[r2SCAN] VCrFeGe (F-43m): average Bader volume per V atom = 9.9 Å^3, average Bader volume per Cr atom = 11.0 Å^3, average Bader volume per Fe atom = 12.3 Å^3, average Bader volume per Ge atom = 14.7 Å^3
[r2SCAN] BaY2AgAu2In3 (Amm2): average Bader volume per Ba atom = 24.8 Å^3, average Bader volume per Y atom = 17.1 Å^3, average Bader volume per Ag atom = 23.5 Å^3, average Bader volume per Au atom = 31.1 Å^3, average Bader volume per In atom = 26.5 Å^3
[r2SCAN] Sr₅Si₂As (I4/mcm): average Bader volume per Sr atom = 22.9 Å^3, average Bader volume per Si atom = 40.2 Å^3, average Bader volume per As atom = 50.5 Å^3
[r2SCAN] Ni₄GeSb (Cmcm): average Bader volume per Ni atom = 11.5 Å^3, average Bader volume per Ge atom = 15.1 Å^3, average Bader volume per Sb atom = 17.1 Å^3
[r2SCAN+rVV10] C₉H₁₆N₂O₆ (Cc): average Bader volume per C atom = 6.7 Å^3, average Bader volume per H atom = 4.6 Å^3, average Bader volume per O atom = 17.1 Å^3, average Bader volume per N atom = 13.8 Å^3
[r2SCAN] YCo₄Sn₂Ge₄ (I-42m): average Bader volume per Y atom = 15.4 Å^3, average Bader volume per Co atom = 13.0 Å^3, average Bader volume per Sn atom = 20.2 Å^3, average Bader volume per Ge atom = 17.7 Å^3
[r2SCAN] Ba2Pd3As5 (Ibam): average Bader volume per Ba atom = 24.6 Å^3, average Bader volume per Pd atom = 19.9 Å^3, average Bader volume per As atom = 21.6 Å^3
[r2SCAN] MnFe (P4/mmm): average Bader volume per Mn atom = 12.4 Å^3, average Bader volume per Fe atom = 13.0 Å^3
[r2SCAN] La₄Ni₂Ag₃ (P2/m): average Bader volume per La atom = 23.9 Å^3, average Bader volume per Ni atom = 18.8 Å^3, average Bader volume per Ag atom = 28.7 Å^3
[r2SCAN+rVV10] Cs3NaTh2S6 (C2/m): average Bader volume per Cs atom = 36.8 Å^3, average Bader volume per Na atom = 10.1 Å^3, average Bader volume per Th atom = 21.2 Å^3, average Bader volume per S atom = 34.9 Å^3
[r2SCAN] TiMnSi (Pnma): average Bader volume per Ti atom = 10.6 Å^3, average Bader volume per Mn atom = 13.2 Å^3, average Bader volume per Si atom = 18.7 Å^3
[r2SCAN] Ga10Si2O19 (Cmc21): average Bader volume per Ga atom = 8.1 Å^3, average Bader volume per Si atom = 2.9 Å^3, average Bader volume per O atom = 14.2 Å^3
[r2SCAN] Y2Co2Ga (Cmmm): average Bader volume per Y atom = 16.1 Å^3, average Bader volume per Co atom = 18.8 Å^3, average Bader volume per Ga atom = 27.9 Å^3
[r2SCAN+rVV10] C10H10Br2N2O3 (P-1): average Bader volume per C atom = 8.0 Å^3, average Bader volume per H atom = 6.0 Å^3, average Bader volume per O atom = 16.8 Å^3, average Bader volume per N atom = 12.2 Å^3, average Bader volume per Br atom = 35.7 Å^3
[r2SCAN+U] CsAgNpBr₅ (C2/c): average Bader volume per Cs atom = 41.2 Å^3, average Bader volume per Ag atom = 25.5 Å^3, average Bader volume per Np atom = 22.3 Å^3, average Bader volume per Br atom = 42.7 Å^3
[r2SCAN] Ta3NbMo8 (Immm): average Bader volume per Ta atom = 15.5 Å^3, average Bader volume per Nb atom = 14.6 Å^3, average Bader volume per Mo atom = 16.8 Å^3